compound & symmetry & experiment & functional & remark & bulk elastic modulus [GPa] \\
\hline
ordered GaP$_{0.5}$As$_{0.25}$Sb$_{0.25}$ & Cm & - & PET-MAD-S 1.6 (machine-learned potential) & - & 65 \\
Ga$_5$N$_6$Sc & Cm & - & GFN1-xTB (tight binding) & - & 103 \\
beta1-Ni$_3$Si & - & - & DFT (PBEsol) & - & 241 \\
rocksalt CdS & Fm$\bar{3}$m & CdS (P63mc): bulk modulus 61.5 GPa & CHGNet 0.3.0 (machine-learned potential) & - & 75 \\
LiPt$_7$ & Fm$\bar{3}$m & - & DFT (PBEsol) & - & 256 \\
face-centered cubic Ni & - & bulk modulus 177.3 GPa (293 K, unmagnetised, soft) & EAM (force field) & - & 180 \\
fcc Cu & - & bulk modulus 140 GPa (fcc) & DFT (PBEsol) & - & 164 \\
Zr3Si3N8 & P-6 & - & MACE-MPA-0 (machine-learned potential) & - & 101 \\
diamond cubic Si & Fd$\bar{3}$m & bulk modulus 97.88 GPa (diamond) & DFT (r2SCAN) & - & 97 \\
I$_2$Mn & C2/m & - & rVV10 & - & 22 \\
Al$_5$Co & P4/mmm & - & EAM (force field) & - & 82 \\
Zn2HfO4 & Fd-3m & - & SevenNet-0+D3(BJ) (machine-learned potential) & - & 165 \\
CrHfN$_3$Ti & P3m1 & - & MACE-MPA-0 (machine-learned potential) & not the ground state & 245 \\
Al$_8$Cu$_2$PtRh & C222 & - & MACE-MPA-0 (machine-learned potential) & - & 140 \\
PS$_3$Y$_4$ & Pm$\bar{3}$m & - & DFT (PBE) & - & 93 \\
ordered In$_{0.5}$Ga$_{0.5}$N & P3m1 & - & DFT (PBE) & - & 140 \\